Crystal; System; Method; Remark; Result
β-Si3N4(0001) (NH2: 6.0 nm⁻², NH: 6.0 nm⁻²); "etch step (*N)2SiF2 + HCl(g) + NH3(g) → (*N)SiClF2 + *NH + NH3(g) (HCl breaking the Si-N back bond, with NH3 as the proton's relay; once the site has reacted with 1 HF; the site also has a dative bond to *NH2), 1.50 nm² cell"; HSE06-D3(BJ)//r2SCAN+rVV10; "r2SCAN+rVV10 missed its lab check on barriers; a higher saddle may lie on the way; other bonds change too; the saddle covers only a later part of the step; the saddle covers only part of the step"; reverse barrier from an intermediate 1.92 eV
α-quartz SiO2(10-10) with 7.6 × 10¹⁴ vicinal silanols cm⁻²; etch step (*O)3Si(OH) + HF(g) + NH3(g) → (*O)3SiF + H2O(g) + NH3(g) (HF replacing OH, with NH3 as the proton's relay), 1.31 nm² cell; rev-vdW-DF2//r2SCAN+rVV10; "r2SCAN+rVV10 missed its lab check on barriers; a higher saddle may lie on the way; the saddle covers only a later part of the step; the saddle covers only part of the step"; reverse activation energy relative to the adsorbed products 0.64 eV
a Si dangling bond (backed by three Si) near the interface of HfO2 on Si(001); 0.6 Å into the Si from interface 1, the upper (001) face of Si against HfO2, total charge +1, reaction: Si-H → bare Si + H in a nearby bond; HSE06; "one path at one site in one model; this method missed its lab check"; activation energy for the reverse reaction, E_a,r 0.97 eV